- H interstitial near the amorphous HfO₂/amorphous InGaZn₄O₇ interface, on the a-InGaZn₄O₇ side, 3.9 Å from interface 2, bonds: 1 O at charge +1, 2 Zn at charge -1: HISS (remark: one site in one model; one charge is only metastable; the glass itself may hold the carrier; the same calculation in HSE06 missed its lab check) (+1/-1) charge transition level above the VBM of amorphous InGaZn₄O₇ 4.10 eV
- near-interface oxygen vacancy in a-Al₂O₃/a-InGaZn₄O₇, a-InGaZn₄O₇ side, 5.0 Å from interface 2, local coordination 1 Ga + 3 In + 1 Zn: HSE (remark: one site in one model; one charge is only metastable; the glass itself may hold the carrier; not converged with the cell's size; a lower structure may be missing; this method missed its lab check) (+2/+1) charge transition level above the VBM of amorphous InGaZn₄O₇ 2.48 eV, (+2/+1) charge transition level below the CBM of amorphous InGaZn₄O₇ -0.01 eV, (+2/+1) charge transition level above the VBM of amorphous Al₂O₃ 2.72 eV, (+2/+1) charge transition level below the CBM of amorphous Al₂O₃ 2.71 eV